Y$_{10}$In$_{3}$Te$_{3}$ [P$\bar{6}$2m], neutral antisite indium on the yttrium sublattice (next to 2 In, 3 Te and 10 Y), 32-atom supercell by HSE06 → density of states N(E) averaged over approximately E$_{F}$ ± 0.4 eV 0.570 states/eV per atom
LaAgOSe [P4/nmm], neutral He interstitial, 32-atom cell, from the pure elements by HSE06 (remark: doubtful: it includes the strain energy of another functional's geometry) → formation enthalpy 1.05 eV
Zr$_{3}$Pd$_{4}$Sb$_{4}$ [I$\bar{4}$2m] by HSE06 → E$_{form}$ -0.96 eV atom⁻¹
Sr$_{3}$Au$_{2}$In$_{7}$ [C2/m], tin substitutional on indium (7-fold site), 1-in-21 replacement by HSE06 → density of states N(E) averaged over approximately E$_{F}$ ± 0.4 eV 0.353 states/eV per atom